Calculations on the AgCd2GaO4(1 0 0) surface in I-42m, no. 121 (d_slab = 5.1 Å) with DFT-LDA yield a valence band maximum below the vacuum level of 6.55 eV.
With DFT-LDA, we obtain for the (010) surface of Ca2FeReO6 in P21/c (5.5 Å film) a valence band maximum below the vacuum level of 4.74 eV.